DFT results

Crystal, Space group, System, Method, Remark, d_min(S–S) [Å], Closest S···Al contact [Å], Closest S···Ni contact [Å], d_min(Al–Al) [Å], Closest Al···Ni contact [Å], d_min(Ni–Ni) [Å]
cubic NiAl, Pm3̄m, "randomly distributed substitutional S on Al sites, c = 11.8/100 per lattice site, or 24% relative to Al sites only", DFT (PBEsol), the lattice partly rebuilt itself on relaxing; not fully relaxed, 2.71, 2.29, 2.11, 2.59, 2.29, 2.44